PBEsol gives the (0 0 1) face of Pd8AuSn2 (Immm) (12.0-Å-thick slab) an E_vac − E_F of 4.86 eV.
r2SCAN predicts that the (010) surface of Ba2SrPd (Immm) (6.1 Å film) has an E_vac − E_F of 2.28 eV.
r2SCAN predicts that the (0 0 1) face of TaRh (P2/m) (4.5-Å-thick slab) has an E_vac − E_F of 4.63 eV.
HSE06 predicts that the (1 1 0) face of V2MoCr (P4/mmm) (8.4-Å-thick slab) has an E_vac − E_F of 4.74 eV.